compound; space group; case; functional; formation energy with Fermi level in mid gap [eV]
tetragonal SrCu2O4; #88; H_i, in equilibrium with the phases into which the crystal would decompose; r2SCAN with HSE06 band edges; 0.36
trigonal lithium hexathiohypodiphosphate; #164; Br_S, site 6i at 0.23 0.77 0.24, in the growth that favours it most; r2SCAN with HSE06 band edges; 1.62